Simulation summary

compound; symmetry; case; theory; largest shift of a host atom [Å]
K₂BaThS₄; #10; neutral native Ba interstitial (Baᵢ), 32-atom supercell; r2SCAN; 3.712
CsPbBiCl₆; #149; neutral native Cs interstitial (Csᵢ), 27-atom supercell; r2SCAN; 0.607
CsAgPSe₃; #14; neutral Li interstitial (Liᵢ), 24-atom supercell; r2SCAN; 1.609
ScIn2Ga2N5; Cm; neutral In interstitial, 30-atom cell; r2SCAN; 2.123
PtNi₂Cu₃; #8; neutral O interstitial (Oᵢ), 36-atom supercell; PBEsol; 0.270
La₂Pd₃Ga₄Sn; #115; neutral native Ga interstitial (Gaᵢ), 30-atom supercell; r2SCAN; 2.534
Ti2Al; I4/mmm; neutral H interstitial, 27-atom cell; r2SCAN; 0.237
ThFeH₆; #166; neutral O interstitial (Oᵢ), 32-atom supercell; HSE06; 1.038